First-principles data

TaVW<sub>2</sub> (space group P2/m, no. 10) by GGA-PBE -> average Ta-site bond length (14 nearest neighbors) 2.934 Å
Ta<sub>12</sub>Pt<sub>2</sub>AgAl (space group P2/m, no. 10) by GGA-PBE -> average Ta-site bond length (14 nearest neighbors) 3.025 Å